Within HSE06, Cd2RbCsSbAs [Imm2] is found to have a mixing energy relative to CsRbCd2Sb2 and CsRbCd2As2 in the P4mm structure of 8.461 meV atom⁻¹.